Computed values

Within r2SCAN+rVV10, the TiPtGe₂(010) surface [Pmc2₁] (film thickness 6.4 Å) is found to have a work function of 4.84 eV.

Within r2SCAN+rVV10, the TiPtNiZn(100) surface [I4̄m2] (film thickness 7.6 Å) is found to have a surface energy of 2.46 J/m2.

Within DFT (PBEsol), the Pd₅Te(100) surface [Cmmm] (film thickness 8.1 Å) is found to have a calculated band gap of 0.00 eV. In experiments on bulk Pd5Te (phase not stated), the band gap is 0 eV (a metal, no gap).

Within r2SCAN+rVV10+SOC, S_N (4-fold site) in Ba₅TaN₄F₂ [Cm] (substituted fraction x = 1/12) is found to have a density of states within about 0.4 eV of the Fermi level of 0.228 states/eV per atom.

the Ta₂AgAl₃(101̄0) surface [P6₃/mmc] (film thickness 4.5 Å) was studied in HSE06 hybrid DFT (remark: doubtful: it includes the strain energy of another functional's geometry), where its surface energy equals 2.27 J/m2.

A neutral N interstitial in YNi4Zn8 [C2/m] (26-atom cell, from the pure elements) was studied in DFT (PBEsol), where its formation energy equals 0.21 eV.

A neutral Ca vacancy (site 1 of 2) in Ca4HfNb3N8 [R-3m] (32-atom cell) was studied in r2SCAN meta-GGA, where its mean outward shift of the defect site's first shell of neighbours equals 0.066 Å and its largest shift of a host atom equals 0.081 Å.

Within HSE06 hybrid DFT, neutral V_Pt (next to 1 S and 5 Te) in a sheet of ordered PtS₀.₅Te₁.₅ (36 atoms/cell) (remark: doubtful: the cell, or its vacuum, may be too small for this result) is found to have a calculated widest gap near the Fermi level of 1.268 eV and a calculated gap between filled and empty levels of 1.268 eV.

Within HSE06 hybrid DFT, ordered Ca₃Sn₀.₅Ge₀.₅O [Pmma] is found to have a lattice constant a of 6.761 Å, a lattice constant b of 4.779 Å, a lattice constant c of 13.51 Å, a density of 3.530 g/cm³, a mean distance to the nearest neighbour of 2.576 Å and a mean distance from Ge to its 12 nearest neighbours of 3.358 Å.

Within r2SCAN meta-GGA, ordered LaGa₀.₅Al₀.₅Si₂ [Amm2] is found to have a density of 4.946 g/cm³, a mean distance to the nearest neighbour of 2.718 Å, a mean distance from Al to its 6 nearest neighbours of 2.648 Å and a mean distance from Si to its 6 nearest neighbours of 2.656 Å.

CuPt2NiAl4 [Pmmm] was studied in MACE-MPA-0 (machine-learned potential) (remark: doubtful: it relaxed to a cell whose proportions differ from the given one's by over 8%), where its bulk modulus equals 173 GPa.

A (100) film of MgHf2Ni2 (about 7 Å thick (on the ordered crystal's own axes), with Ti for the outermost Hf) was studied in HISS, where its density of states within about 0.2 eV of the Fermi level equals 0.387 states/eV per atom, its spin polarisation near the Fermi level equals 34.16 % and its largest spin moment on one atom equals 1.029 μB.

Within r2SCAN meta-GGA, neutral Vac_Zn (4-fold site) in ZnV₂O₄ [R3m] (28 atoms/cell) is found to have a mean outward shift of the defect site's first shell of neighbours of 0.092 Å and a largest shift of a host atom of 0.200 Å.

CaAg₂SiS₄ [I222] was studied in HSE06 hybrid DFT, where its median energy of the optical transitions equals 6.673 eV.

Cd_Zn (site 1 of 5) in HgZn₅S₄Se₂ [P1] (substituted fraction x = 1/10) was studied in DFT-LDA (remark: doubtful: it includes the strain energy of another functional's geometry), where its substitution energy equals 0.47 eV.

A sheet of ordered In₀.₇₅Ga₀.₂₅Te₀.₂₅Se₀.₇₅ was studied in PBEsol+D3(BJ) (remark: doubtful), where its electron affinity equals 4.37 eV.

the Sc₂SbTe(112̄0) surface [R3m] (film thickness 8.1 Å) was studied in HSE06 hybrid DFT (remark: doubtful: it includes the strain energy of another functional's geometry), where its surface energy equals 0.80 J/m2.

Within vdW-DF-C09, Al_Si in TaIrSi [Pnma] (substituted fraction x = 1/8) is found to have a density of states within about 0.4 eV of the Fermi level of 0.373 states/eV per atom.

Within r2SCAN meta-GGA, a neutral Hf vacancy in Mg3HfPd4 [I4/mmm] (32-atom cell) is found to have a mean outward shift of the defect site's first shell of neighbours of -0.035 Å and a largest shift of a host atom of 0.087 Å.

PbTe [Cmcm] was studied in DFT (PBEsol), where its lattice constant a equals 4.492 Å, its lattice constant b equals 7.728 Å, its lattice constant c equals 7.810 Å, its density equals 8.203 g/cm³, its mean distance to the nearest neighbour equals 3.238 Å and its mean distance from Te to its 6 nearest neighbours equals 3.239 Å. Experiment gives PbTe (cubic, Fm-3m) a density of 8242 kg/m³ (300 K).

Within DFT-LDA, a neutral Au-on-Pt antisite in PtAu4 [I4/m] (30-atom cell, Pt-rich) (remark: doubtful: it includes the strain energy of another functional's geometry) is found to have a formation energy of -0.39 eV.

Within r2SCAN+rVV10, the TiV₅(110) surface [C2/m] (film thickness 14.5 Å) is found to have a work function of 3.94 eV.

Neutral Moᵢ in WMo₂VSe₈ [Pmm2] (24 atoms/cell) was studied in r2SCAN+rVV10 (remark: doubtful: the cells may differ in a second way, such as a distortion that only some of them made, so their differences needn't come from the stated change), where its largest shift of a host atom equals 1.004 Å.

Cs₂LiAgBr₃Cl [P4mm] was studied in r2SCAN meta-GGA, where its calculated band gap equals 2.60 eV.